DFT results

## SrHg2Ge2 (I4/mmm, tetragonal), in the SrHg2In2 lattice
r2SCAN meta-GGA results
density of states within about 0.2 eV of the Fermi level: 0.308 states/eV per atom

## BaYTe2 (P4/mmm, tetragonal)
MACE-MPA-0 (machine-learned potential) results
energy of formation: -1.41 eV/atom

## SrBrI (C2/m, monoclinic)
r2SCAN+rVV10 results
volume: 41.3 Å³/atom

## zinc-blende AlP (F-43m)
DFT (PBEsol) results
volume: 20.4 Å³/atom

## CaAl2C2 (P-3m1, trigonal)
TASK results
hole mass (harmonic mean over directions): 0.488 m_e

## Cd4SSe2Te (Pmm2)
mBJ results
theoretical smallest direct gap: 1.694 eV

## Ga2Al2As3Sb (C2)
HSE06 hybrid DFT results
volume: 24.4 Å³/atom

## InGa3P2Sb2 (Pm, monoclinic)
r2SCAN meta-GGA results
lowest optical phonon at the zone centre (negative if imaginary): 24.11 cm⁻¹